Computed values

At the DD-r²SCAN level, interstitial Cu in monoclinic HfO2 [P21/c] (in its lowest form at each charge) (remark: not checked against measurements) shows a relaxation volume of the defect with charge +2, electron chemical potential at the VBM of 6.3 Å^3 and a relaxation volume (charge state +2, electron reservoir at the CBM) of 8.8 Å^3. At the HSE06 on r²SCAN geometries level, an In atom (neighbours O at 2.17, 2.18, 2.18, 2.23, 2.25 and 2.27 Å; nearest metal In at 3.08 Å; 4.69 Å from the defect) at an O vacancy (charge +1; the missing O was bonded to 3 In; nearest metals In at 2.0 Å, In at 2.2 Å, In at 2.3 Å, In at 3.1 Å and In at 3.6 Å) in amorphous In-Ga-Zn oxide (In:Ga:Zn = 10:1:1) (remark: a learned potential made the glass; it may ionize in a larger cell; this form is never the stable one in HSE06) shows a s-orbital spin population in the atom's PAW sphere of 0.005 electrons, a p-projected spin density integrated over the atomic PAW sphere of 0.001 electrons and a d-orbital spin population in the atom's PAW sphere of 0.000 electrons. At the HSE06 level, near-interfacial V_O defect with one N atom added, a-Al2O3 on a-InGaZnO4 (2.0 Å from interface 1 on the amorphous Al2O3 side) (remark: one site in one model; this method missed its lab check) shows an a_iso (14N, atom with the most spin, q = +3) of 33.1 MHz. According to r²SCAN+rVV10, Cl-covered Ge(100) at 3.1 Cl atoms/nm², starting from the clean p(2×2) buckled-dimer surface (lateral cell area of 1.28 nm²) has a mean Bader charge of added Cl bonded to 1 Ge of -0.54 e and a mean length of the Cl-Ge bonds formed by added Cl with Ge coordination number 1 of 2.168 Å. At the HISS level, an Ga3≡N• dangling bond near the Al2SiO5/GaN(0001) interface (1.0 Å into the GaN from interface 2, the N face, (000-1), of GaN against Al2SiO5, total charge 0, reaction: N• + H2 → N-H + H) (remark: one path at one site in one model; not checked against measurements) shows a formation energy of the initial state from the neutral dangling bond and gas-phase H2 of 0.14 eV, an energy of the transition state with respect to the neutral dangling bond plus free H2 of 0.48 eV, a final-state energy relative to the isolated neutral dangling bond and gas-phase H2 of -0.28 eV and a ΔE_rxn (separated reactants → separated products) of -0.35 eV. At the B2GP-PLYP-D3(BJ)//ωB97X-D3(BJ) level, gaseous ZnMe2(SMe2) (name: (dimethyl sulfide)dimethylzinc) (remark: not checked against measurements; an electronic state is unsure) shows a vertical ionisation energy (VIE) of 8.65 eV. According to HSE06-D3(BJ)//r²SCAN+rVV10, the etch step CF4(g) → CF3 (on 1 O) + F (on 2 Zn) (CF4 breaking its C-F bond) on bare wurtzite ZnO(10-10) (1.34 nm² cell) has a calculated band gap of the thin slab before the reaction step, including surface states of 2.51 eV, a vacuum-referenced highest occupied eigenvalue of the slab prior to the step of -6.72 eV, a slab LUMO energy vs. vacuum before the reaction step of -4.22 eV, a calculated transition-state bandgap of the thin slab with surface states of 2.52 eV and a calculated thin-slab energy gap with the products still on the surface, taking surface states into account of 2.54 eV. At the r²SCAN+rVV10 level, the reaction O-H* + MoOF4 → O-MoOF3* + HF on methylated amorphous SiO2 (a model of SiOCH), with 2.8 Si-CH3 and 1.4 OH per nm² (1.45 nm² cell) (remark: this method missed its lab check on barriers; one patch of a glass that a learned potential made; the slab may have a lower form) shows an activation energy from the adsorbed state of 0.85 eV and an apparent barrier (transition state vs. separated reactants) of -0.06 eV. According to PBEsol (partly with r²SCAN force constants) + T-matrix and Boltzmann transport, Al-site Na (NaAl) in zinc-blende AlP (charge state -2, free-carrier scattering neglected, defect concentration 1 × 10²⁰ cm⁻³) (remark: the same calculation in r2SCAN missed its lab check on dopants that give free carriers) has a LTC at 300 K with the defect modelled solely by its mass difference ΔM of 81.9 W/mK. According to r2SCAN, the Σ7 (111) twist grain boundary in fcc Rh has a largest interstitial void radius, measured to the nearest nucleus of 1.92 Å. According to ωB97M-V//ωB97X-D3(BJ), gaseous HfCpBr3 (name: tribromo(cyclopentadienyl)hafnium) (remark: not checked against measurements) has a vertical ionisation energy (VIE) of 9.60 eV, an IP_ad of 9.23 eV, an EA (vertical) of 0.62 eV, an EA_ad of 0.99 eV and an anion vertical electron detachment energy (VEDE) of 1.34 eV. At the r²SCAN+rVV10 level, BiMe3 adsorbed on hydroxylated α-Al2O3(0001), with 15.3 bridging OH per nm² (molecular adsorption, coverage 0.73 nm⁻²) (remark: not checked against measurements) shows an adsorption energy (negative if bound) of -0.51 eV.